Computed values

At the DD-RSH-CAM with spin-orbit coupling level, Ba$_{4}$B$_{11}$O$_{20}$F in Cmc2$_{1}$ (single point on the r2SCAN geometry) shows a calculated least direct gap of 9.13 eV.
At the r²SCAN level, calcite-type VBO$_{3}$ shows a cohesive energy of 6.49 eV per atom.